cubic VMo3 intermetallic (space group Fm-3m)
functional: SevenNet-0 (machine-learned potential)
energy of formation: -0.10 eV/atom